{"formula": "ZrCu2Ni2In", "sg": "P-4m2, no. 115", "case": "on the lattice of YCu2Ni2In", "xc": "DFT-r2SCAN", "average nearest-neighbor distance [Å]": 2.623, "mean distance between the zirconium site and the 16 closest atoms [Å]": 2.972}
{"formula": "NaCN", "sg": "R3m, no. 160", "xc": "DFT (LDA)", "theoretical minimum vertical band gap [eV]": 5.425}
{"formula": "Sc3Sb2Te", "sg": "P63/mmc", "xc": "DFT-r2SCAN", "volume per atom [Å³/atom]": 26}
{"formula": "Ti3Co5Al4", "sg": "Pmm2, no. 25", "xc": "PET-OMat-S (machine-learned potential)", "volume per atom [Å³/atom]": 13}
{"formula": "CsTaAs2O8", "sg": "C2/m, no. 12", "case": "+0.5% biaxial strain in the (010) plane", "xc": "DFT-HSE06", "remark": "doubtful", "hole eff. mass (directional harmonic avg.) [m₀]": 4.209}
{"formula": "Rh2GeAs", "sg": "Pmc21", "xc": "r2SCAN+SOC", "remark": "doubtful: it includes the strain energy of another functional's geometry", "formation enthalpy [eV/atom]": -0.6}
{"formula": "Hf4CrC2N3", "sg": "I4mm, no. 107", "xc": "SevenNet-l3i5 (machine-learned potential)", "remark": "not the ground state", "volume per atom [Å³/atom]": 12}
{"formula": "AgAl6Sn", "sg": "P4/mmm", "xc": "PET-MAD-S 1.6 (machine-learned potential)", "formation enthalpy [eV/atom]": 0.1}
{"formula": "RbNiO6I", "sg": "P312, no. 149", "case": "at 6 GPa", "xc": "DFT-HSE06", "remark": "doubtful: two programs disagree under PBEsol", "k (589 nm)": 0.000, "index of refraction at 193 nm": 1.858, "k (193 nm)": 1.064}
{"formula": "MgAl2GeO6", "sg": "R3, no. 146", "case": "on the lattice of MgAl2SnO6", "xc": "DFT-r2SCAN", "hole eff. mass (directional harmonic avg.) [m₀]": 2.204}
{"formula": "C7H3F2P", "sg": "P21/m, no. 11", "xc": "r2SCAN+D3(BJ)", "cell parameter a [Å]": 3.851, "b-axis lattice constant [Å]": 7.661, "c-axis length [Å]": 11.47, "calculated density [g/cm³]": 1.532, "average nearest-neighbor distance [Å]": 1.248, "conventional unit cell angle β [°]": 90.17}
{"formula": "Cu2ZnGeS3Te", "sg": "Aem2, no. 39", "xc": "PET-OMat-S (machine-learned potential)", "formation enthalpy [eV/atom]": -0.4}
{"formula": "K2LiGaF6", "sg": "Fm-3m, no. 225", "xc": "DFT-PBEsol", "Poisson's ratio (Voigt–Reuss–Hill average)": 0.271, "longitudinal wave velocity of the polycrystalline aggregate [km s⁻¹]": 4.980, "polycrystalline shear wave velocity [km s⁻¹]": 2.790, "Debye temperature Θ_D from the average sound velocity [K]": 398.1}
{"formula": "HgGaSSe", "sg": "P63mc", "xc": "BEEF-vdW", "formation enthalpy [eV/atom]": -0.2}
{"formula": "Zr4HfAlN6", "sg": "C2/m, no. 12", "case": "+0.5% biaxial strain in the (001) plane", "xc": "MVS", "electronic density of states near the Fermi level (within about 0.4 eV) [states/eV per atom]": 0.249}
{"formula": "rock salt UAs", "xc": "DFT-r2SCAN", "remark": "doubtful", "modulus of rigidity (Hill average) [GPa]": 34.53, "Young's modulus (Voigt–Reuss–Hill average) [GPa]": 89.15, "Poisson's ratio (Voigt–Reuss–Hill average)": 0.291}
{"formula": "TiW2NiSi4", "sg": "Pm, no. 6", "case": "+2.4% uniaxial strain along [010], other dimensions held", "xc": "DFT-PBEsol", "electronic density of states near the Fermi level (within about 0.2 eV) [states/eV per atom]": 0.704, "elastic strain energy [meV atom⁻¹]": 6.316, "tension-positive uniaxial stress [GPa]": 6.000}
{"formula": "ordered In0.75Al0.25As0.5Sb0.5", "sg": "P-4m2, no. 115", "xc": "evGW0@r2SCAN", "theoretical bandgap [eV]": 0.6}
{"formula": "L12 Ni3Al", "observed": "bulk modulus = 173.9 GPa (L1_2)", "xc": "BEEF-vdW", "bulk modulus K [GPa]": 173}
{"formula": "MgS", "sg": "P3m1", "xc": "GW (G0W0@r2SCAN)", "theoretical minimum vertical band gap [eV]": 5.342}
{"formula": "Ti2RuRh5", "sg": "I4/mmm, no. 139", "xc": "DFT-r2SCAN", "formation enthalpy [eV/atom]": -0.6}
{"formula": "MnNi5Al", "sg": "P4/mmm", "xc": "PET-OMat-S (machine-learned potential)", "remark": "not the ground state", "bulk modulus K [GPa]": 139}
{"formula": "WSSe", "sg": "Pm, no. 6", "case": "+0.75% uniaxial strain along [001]", "xc": "rev-vdW-DF2", "hole eff. mass (directional harmonic avg.) [m₀]": 0.823, "elastic strain energy [meV atom⁻¹]": 0.090, "tension-positive uniaxial stress [GPa]": 0.344}
{"formula": "CdIn2SiO6", "sg": "R3, no. 146", "case": "+1.5% uniaxial strain along [0001]", "xc": "DFT-PBEsol", "theoretical minimum vertical band gap [eV]": 1.273}